Simulation summary

Calculations on ordered LiMg₀.₅Zn₀.₅Sb (No. 122) with rev-vdW-DF2 yield a net magnetic moment μ of 0.0 μB/atom.
Calculations on Zn2SnS3 (Pnma) with r²SCAN yield a ΔH_f of -0.8 eV per atom.